* trigonal Ca<sub>3</sub>Mg<sub>2</sub>Cu<sub>2</sub>As<sub>4</sub> in P-3m1: hybrid DFT (HSE06) m<sub>e</sub>* 0.39 m_0
* orthorhombic Hf<sub>2</sub>N<sub>2</sub>Se in Immm: DFT (LDA) (remark: doubtful) m<sub>e</sub>* 0.39 m_0